Simulation summary

## HfO$_{2}$:Cr (Pca2₁, 6.25% cation-site substitution, 1.56% of O sites vacant for charge balance), cell and ions relaxed to zero stress, single Hf$_{30}$Cr$_{2}$O$_{63}$ SQS cell
r²SCAN+rVV10 results
effective number of nearest neighbors of Cr: 5.4
average bond length of Cr: 2.004 Å
effective number of nearest neighbors of Hf: 6.6
average bond length of Hf: 2.125 Å
effective number of nearest neighbors of O: 3.4
average bond length of O: 2.117 Å

## polar orthorhombic (Pca21) Hf0.5Zr0.5O2 with Cr on 6.25% of the cation sites and compensating vacancies on 1.56% of the O sites, stress-free, one quasi-random Hf15Zr15Cr2O63 cell
r²SCAN+rVV10 results
effective number of nearest neighbors of Cr: 5.4
average bond length of Cr: 2.002 Å
effective number of nearest neighbors of Hf: 6.6
average bond length of Hf: 2.125 Å
effective number of nearest neighbors of Zr: 6.6
average bond length of Zr: 2.139 Å